{"formula": "orthorhombic CdP2", "case": "B substitutional on P (B_P) (site 2 of 2), 1-in-16 replacement", "xc": "LDA", "remark": "doubtful: it includes the strain energy of another functional's geometry", "ΔE_sub [eV]": 1.9}
{"formula": "GaZnZr4", "sg": "I422", "case": "Sn substitutional on Ga (Sn_Ga), 1-in-4 replacement", "xc": "OFR2", "remark": "doubtful: it includes the strain energy of another functional's geometry", "ΔE_sub [eV]": 0.2}
{"formula": "HgCd2MgS4", "sg": "Pm", "case": "Sb substitutional on Mg (Sb_Mg), 1-in-4 replacement", "xc": "PBEsol", "ΔE_sub [eV]": 4.0}
{"formula": "RhSr3N3", "sg": "P6_3/m", "case": "Co substitutional on Rh (Co_Rh), 1-in-4 replacement", "xc": "PBEsol", "ΔE_sub [eV]": -0.5}
{"formula": "PbMgKCs", "sg": "Pm", "case": "Ga substitutional on Pb (Ga_Pb), 1-in-12 replacement", "xc": "r2SCAN+SOC", "remark": "doubtful: it includes the strain energy of another functional's geometry", "ΔE_sub [eV]": 1.3}
{"formula": "paraelectric SbSI", "sg": "Pnma", "case": "Hg substitutional on Sb (Hg_Sb), 1-in-8 replacement", "xc": "HSE06+D3(BJ)", "remark": "doubtful: the run may have ended in a false, metastable or unconverged electronic or spin state", "ΔE_sub [eV]": 2.0}
{"formula": "Co3V", "sg": "Pm-3m", "case": "Rh substitutional on Co (Rh_Co), 1-in-24 replacement", "xc": "MACE-MPA-0 (machine-learned potential)", "ΔE_sub [eV]": -0.1}
{"formula": "L12 Al3Ti", "case": "Sn substitutional on Al (Sn_Al), 1-in-24 replacement", "xc": "LDA", "remark": "doubtful: it includes the strain energy of another functional's geometry", "ΔE_sub [eV]": 1.1}